Computed values

1. orthorhombic Zr₄ON₃ (201) surface (space group #65), slab: large: RPBE RPBE ΔE_ads(*H) -0.36 eV
2. orthorhombic CoNi₉ (010) surface (space group #63): RPBE RPBE ΔE_ads(*H) -0.41 eV, ΔE_OH* (RPBE) -0.02 eV, ΔE_H* − ΔE_OH* from RPBE -0.39 eV
3. rhombohedral Ca₁₆Bi₁₂Sc₁₅NbS₂₀ (011̄8) surface (space group #160): RPBE RPBE ΔE_ads(*H) 0.03 eV
4. MnPt2Zn2Al2 (space group R-3m), (01-15) surface: RPBE RPBE ΔE_ads(*H) 0.32 eV
5. hexagonal Ni₃Cd₂Sn (0001) surface (space group #191): RPBE RPBE ΔE_ads(*H) -0.64 eV
6. Ni7Cu4Al (space group Pmmm), (103) surface: RPBE RPBE ΔE_ads(*H) -0.58 eV, ΔE_OH* (RPBE) -0.19 eV, ΔE_H* − ΔE_OH* from RPBE -0.39 eV
7. W3MoZn4Al8 (space group P21/m), (001) surface, slab: large: RPBE RPBE ΔE_ads(*H) -0.38 eV
8. MoO2 (space group Pnma), (011) surface: RPBE RPBE ΔE_ads(*H) -0.29 eV
9. orthorhombic CoSbSe (110) surface (space group #31): RPBE RPBE ΔE_ads(*H) 0.02 eV
10. rhombohedral Sb₃Se₂ (0001) surface (space group #166): RPBE RPBE ΔE_ads(*H) 0.01 eV
11. tetragonal Cu₄Te₃S (100) surface (space group #121), slab: large: RPBE (remark: relaxed again to a volume 8% larger than its try's) RPBE ΔE_ads(*H) -0.12 eV, ΔE_OOH* (RPBE) 4.14 eV, ΔE_H* − ΔE_OOH* from RPBE -4.26 eV
12. trigonal Ba₂₁OSe₆S₈F₁₂ (21̄1̄4) surface (space group #162): RPBE RPBE ΔE_ads(*H) 0.33 eV
13. tetragonal TaCoNi₂ (112) surface (space group #139): RPBE RPBE ΔE_ads(*H) -0.63 eV, RPBE ΔE_ads(*N) -0.61 eV, ΔE_H* − ΔE_N* (RPBE) -0.02 eV
14. Heusler Ni2MnSn (space group Fm-3m), (110) surface, slab: large: RPBE RPBE ΔE_ads(*H) -0.45 eV, ΔE_CH₃* (RPBE) 1.04 eV, ΔE_H* − ΔE_CH₃* from RPBE -1.49 eV
15. trigonal Sn₅As₆ (0001) surface (space group #164): RPBE RPBE ΔE_ads(*H) 0.68 eV
16. cubic SnGe₇ (space group #215): RPBE (remark: −0.28 eV and −0.45 eV on other faces) RPBE ΔE_ads(*H) -0.14 eV